Calculated properties

γ-CuTi-type TiAg by r2SCAN => magnetic moment per atom 0.00 Bohr magnetons per atom